First-principles data

With TM, we obtain for PbSiGe4 [Cc] an average DOS within approximately ±0.4 eV of the Fermi level of 0.062 states/eV per atom.

Calculations on W2Nb2GeSi7 [#99] with MACE-MPA-0 (machine-learned potential) yield a C44 of 145.0 GPa, a Poisson's ratio from the Hill-averaged bulk and shear moduli of 0.233, a polycrystalline P-wave velocity of 7.257 km s⁻¹, a polycrystalline shear wave velocity of 4.284 km s⁻¹ and a Θ_D (elastic) of 582.8 K.

With BLYP, we obtain for Hf3NbN4 [#47] an atomic volume of 12.0 A^3/atom.

With HSE06 hybrid DFT, we obtain for AuZn5 [P-62m] (-1.5% biaxial strain in the (0001) plane) (remark: without LO-TO splitting) a highest Γ-point phonon frequency of 198 1/cm.

With HISS+SOC, we obtain for Ba2HgSOBr2 [#8] a hole effective mass m_h* harmonically averaged over directions of 2.200 mₑ, an isotropic shear modulus μ (Hill approximation) of 11.99 GPa, a VRH-averaged elastic modulus E of 31.13 GPa, a maximum zone-centre phonon frequency ω_max of the modelled cell of 573.6 1/cm, a Poisson's ratio from the Hill-averaged bulk and shear moduli of 0.298 and a polycrystalline P-wave velocity of 2.828 km s⁻¹.

Calculations on ZrHfS3Te [P3m1] (+1% biaxial strain in the (0001) plane, other dimensions held) with rVV10 yield an average DOS within approximately ±0.2 eV of the Fermi level of 0.249 states/eV per atom, a total energy per atom referenced to zero strain of 1.653 meV atom⁻¹ and an average in-plane stress (tensile positive) of 1.174 GPa.

With rVV10, we obtain for PF5 [P63/mmc] (remark: doubtful: two programs disagree under rVV10) an atomic volume of 13.2 A^3/atom.

With PET-OMat-S (machine-learned potential), we obtain for Gd3PdRh5In3 [#44] (remark: doubtful: the cell is unstable against strain in DFT) an isotropic shear modulus μ (Hill approximation) of 30.78 GPa, a VRH-averaged elastic modulus E of 84.92 GPa, a Poisson's ratio from the Hill-averaged bulk and shear moduli of 0.379, a polycrystalline P-wave velocity of 3.884 km s⁻¹, a polycrystalline shear wave velocity of 1.712 km s⁻¹ and a Θ_D (elastic) of 215.9 K.